With DFT-HSE06, we obtain for SnSiO4 (C222_1, No. 20) a calculated VBM–CBM gap of 4.75 eV.

Calculations on β-SiC with GW (G0W0 from LDA) yield a calculated VBM–CBM gap of 2.29 eV. Experiment gives it a band gap of 2.2 eV (3C, bulk).

With mBJ, we obtain for AgAlO2 (P63/mmc) a calculated VBM–CBM gap of 2.35 eV. In experiments on AgAlO2 (orthorhombic β, Pna21), the band gap is 2.95 eV.

With DFT-r2SCAN, we obtain for Ti4SSe7 (Pm, No. 6) a calculated VBM–CBM gap of 0.00 eV.

With HSE06@PBE, we obtain for ZrSiO4 (I4_1md, No. 109) a calculated VBM–CBM gap of 5.09 eV. When ZrSiO4 (phase not stated) is measured, the band gap is 6.5 eV.

With DFT-PBEsol, we obtain for B3As3N8 (Pm) a calculated VBM–CBM gap of 0.93 eV.

Calculations on Sc2Sn2O7 (Fd-3m, No. 227) (at 3 GPa) with DFT-PBEsol yield a calculated VBM–CBM gap of 2.96 eV.

Calculations on tetragonal K2SnCl6 with PBE0@PBE yield a calculated VBM–CBM gap of 4.83 eV.